Simulation summary

a-SiO2 with 4.1 surface OH sites per nm², etch step (*O)SiF3 + SF4(g) → *OSF3 + SiF4(g) (SF4 breaking the last Si-O back bond; once the site has reacted with 2 HF), initial d(Si-F) = 1.56, 1.57, 1.57 Å and d(Si-O) = 1.60 Å at the reacting Si, 1.60 Å bond broken, cell area 1.45 nm²
functional: HSE06-D3(BJ)//r2SCAN+rVV10 with a CCSD(T) cluster correction
remark: r2SCAN+rVV10 missed its lab check on barriers; one patch of a glass that a learned potential made; one site of one small amorphous model; the surface is metastable, as it has a lower form
activation energy from the adsorbed state: 0.61 eV
transition state energy E_TS referenced to the free reactants: 0.20 eV
reverse energy barrier ΔE‡ relative to an intermediate: 0.15 eV

pristine amorphous InGaZnO4, etch step CF3I(g) → CF3 (on 1 O) + I (on 2 Zn) (CF3I breaking its C-I bond), cell area 1.16 nm²
functional: rev-vdW-DF2//r2SCAN+rVV10
remark: not checked against measurements; one patch of a glass that a learned potential made
binding energy of the reactant to the surface (negative if bound): -0.92 eV
reaction energy from separated reactants to product: -2.60 eV

elemental ruthenium (Ru) (P63/mmc), free-standing 2.99 nm thick (0001) film, 14 atomic layers thick, top surface covered by an ordered oxygen overlayer at 7.9 atoms nm⁻², T = 300 K, current ∥ [11-20], from atomic-sphere projections
functional: r2SCAN
remark: a slightly lower magnetic state may exist
proportion of the total ballistic conductance G_bal in atomic plane 6, counting from the top: 6.9 %
proportion of the total ballistic conductance G_bal in atomic plane 7, counting from the top: 7.3 %
proportion of the total ballistic conductance G_bal in atomic plane 8, counting from the top: 7.2 %
proportion of the total ballistic conductance G_bal in atomic plane 9, counting from the top: 6.8 %
proportion of the total ballistic conductance G_bal in atomic plane 10, counting from the top: 7.2 %
proportion of the total ballistic conductance G_bal in atomic plane 11, counting from the top: 6.9 %

CH3NCH2* + O* → CH3NCH* + OH* step on the (110) surface of Mo
functional: r2SCAN+rVV10//rev-vdW-DF2
remark: not checked against measurements
reaction energy relative to isolated adsorbed species, without coadsorbate interactions: 0.42 eV

beta-Si3N4 (P63/m), C on Si's site next to P on Si's site, charge -1, C1 symmetry
functional: RPBE at r2SCAN's lattice
d_min(P–N) at the defect: 1.547 Å
average C–N bond length over 3 bonds to the defect C: 1.510 Å

bare, unpassivated (110) RuAl, surface Ru atom (bonded to 6 Al and 4 Ru, and to P of the adsorbate; 0.1 Å above the adsorbate-free surface's top heavy atom) beside intact adsorbed PH3, at a coverage of 1.00/nm²
functional: PBEsol ΔSCF on r2SCAN+rVV10 geometries
remark: its lab check passed, but had no case like this; its calibration, in a metal, may not carry over; at best metastable, as a reacted form is lower
binding energy E_b of the ruthenium 3d5/2 level with respect to the Fermi energy after calibration to one experimental line: 278.92 eV

Cl2 adsorbate on 4H-SiC(0001) with a complete Si–OH termination layer, not dissociated, surface concentration 1.02E14 cm-2
functional: r2SCAN+rVV10
remark: an idealized termination
net QTAIM charge of the adsorbate: -0.03 e
adsorbate-induced shift of the vacuum level: 0.20 eV

molybdenum(IV) chloride (MoCl4) (P-31m)
functional: optB88-vdW//rev-vdW-DF2
remark: not checked against measurements; has imaginary modes; open d shells are described poorly without a U
Δ_fH at T = 298 K, harmonic, referenced to Mo(s) + Cl2(g) at p(Cl2) = 1 bar: -1.058 eV per atom

isolated neutral K–Hg atom pair, lowest-lying state found, measured from the free-atom dissociation limit
functional: scalar-relativistic ωB97M-V
remark: not checked against measurements
interatomic potential at 0.7 Å: 701.1 eV
interatomic potential at 0.8 Å: 421.2 eV
interatomic potential at 0.9 Å: 262.3 eV
interatomic potential at 1 Å: 169.4 eV
interatomic potential at 1.1 Å: 112.5 eV
interatomic potential at 1.2 Å: 76.14 eV

W(NtBu)2(NMe2)2 adsorbed on Si(111), with one H on each top Si atom, coverage 0.65 per nm², intact
functional: ωB97M-V//r2SCAN+rVV10
remark: not checked against measurements
electronic adsorption energy ΔE_ads, exothermic negative: -0.73 eV

pristine (100) surface of TiN, reaction iPrOH → C3H7O* + H* (by C-H scission, with the H going to the surface's N; iPrOH = isopropanol), surface cell area 1.16 nm²
functional: r2SCAN+rVV10
remark: its electronic state is in doubt
interatomic distance across the newly formed H–N bond in the relaxed product: 1.03 Å

a free-standing (011) film of 8 cation layers cut from polar orthorhombic (Pca21) HfO2, polar axis c, at -3% biaxial strain, with 1 × (OH⁻ added on the positive face and H⁺ added on the negative face) per 35 Å² cell
functional: one-shot HSE06 on r2SCAN+rVV10 orbitals and geometries
remark: not checked against measurements; it may have no barrier to the lower form; only metastable
surface energy (mean of both faces, relative to the equally strained crystal and free H2O at 0 K): 1.08 J/m²
energy relative to the bulk monoclinic (P21/c) phase without strain and free H2O at 0 K: 450.4 meV per cation
total-energy change per pair of compensating surface charges, relative to the bare film, with H2O consumed (negative if favored): -4.231 eV

gas-phase dissociation BuPO3H2⁺ (rearranged) → CH3CH2CH2CH2PO2OH + H⁺, parent molecule: butylphosphonic acid
functional: ωB97M-V//ωB97X-D3(BJ)
remark: not checked against measurements
ΔE_diss(0 K): 9.77 eV

Al(CH3)2Br* dissociation to Al(CH3)2* + Br* at the (110) surface of tungsten
functional: harmonic transition-state theory on RPBE//rev-vdW-DF2
remark: no saddle was found on the path; a reactant or product has no intact minimum
log10 of the reverse rate coefficient in s⁻¹ per surface site at 300 °C, for unit coverages of the reacting species: 10.7

Si DB (SiO2≡Si•) near the SiO2/strained Si0.75Ge0.25(110) interface (Si0.75Ge0.25 lattice-matched to Si), 1.4 Å into the amorphous SiO2 from interface 1, total charge 0, reaction: Si• + HF → Si-F + H
functional: LC-ωPBE
remark: one path at one site in one model; not checked against measurements
E_IS − E(DB⁰) − E(HF, gas): 0.39 eV
energy at the top of the minimum-energy path relative to the unreacted neutral dangling bond and isolated HF: 1.20 eV
FS energy referenced to the separated reactants, neutral dangling bond and gas-phase HF: -0.68 eV
reaction energy from isolated reactants to isolated products: -0.74 eV